{"compound": "trigonal W3NbS2Se6", "space_group": "P3m1", "method": "r²SCAN+rVV10", "remark": "doubtful: it includes the strain energy of another functional's geometry", "energy of formation [eV per atom]": -0.77}
{"compound": "GeTaCSn", "space_group": "P3m1", "method": "DFT (PBEsol)", "energy of formation [eV per atom]": 0.67}